Simulation summary

## hexagonal BaMoO3 [P63/mmc, no. 194], neutral vacant Ba site (VBa) (site 1 of 2), simulation box of 40 atoms
r2SCAN results
mean outward NN displacement Δr around the defect: 0.038 angstrom
maximum host-atom displacement Δr_max: 0.093 angstrom

## rhombohedral Au2Cu3 [R-3m, no. 166], neutral vacant Au site (VAu), simulation box of 35 atoms
r2SCAN results
mean outward NN displacement Δr around the defect: -0.058 angstrom
maximum host-atom displacement Δr_max: 0.245 angstrom

## trigonal Ga2Al6N7P [P3m1, no. 156], neutral antisite Al on the Ga sublattice (AlGa) (next to 4 N), simulation box of 48 atoms
r2SCAN results
mean outward NN displacement Δr around the defect: -0.055 angstrom
maximum host-atom displacement Δr_max: 0.057 angstrom

## Y2HfZrN4 [P2/m], neutral Hf-on-Y antisite (site 2 of 2), 32-atom cell
r2SCAN results
mean outward NN displacement Δr around the defect: -0.087 angstrom
maximum host-atom displacement Δr_max: 0.089 angstrom

## orthorhombic Ga4TeSe3 [Pmn21, no. 31], neutral vacant Ga site (VGa) (site 3 of 4), simulation box of 32 atoms
rVV10 results
mean outward NN displacement Δr around the defect: -0.271 angstrom
maximum host-atom displacement Δr_max: 1.230 angstrom

## tetragonal Pd2AuZn3 [P4/mmm, no. 123], neutral antisite Au on the Pd sublattice (AuPd), simulation box of 24 atoms
r2SCAN results
mean outward NN displacement Δr around the defect: 0.034 angstrom
maximum host-atom displacement Δr_max: 0.170 angstrom

## YbRu2Si2 [I4/mmm], neutral Si vacancy, 25-atom cell
r2SCAN results
mean outward NN displacement Δr around the defect: -0.086 angstrom
maximum host-atom displacement Δr_max: 0.106 angstrom

## Ti2Ru3IrAl2 [P4/mmm], neutral Ti-on-Ru antisite (next to 8 Ti), 32-atom cell
r2SCAN results
mean outward NN displacement Δr around the defect: 0.050 angstrom
maximum host-atom displacement Δr_max: 0.051 angstrom